1. amorphous SiO2 with 1.4 free OH per nm², ligand transfer O* + COCl2 → O-COCl* + Cl*, which hands Cl to a top Si atom (originally bonded to 4 O), 1.45 nm² cell: r2SCAN+rVV10 (remark: one patch of a glass that a learned potential made; the site is in a strained three-membered ring; the surface is metastable, as it has a lower form) length of the new Cl-Si bond in the product 2.04 Å, length of the new C-O bond in the product 1.33 Å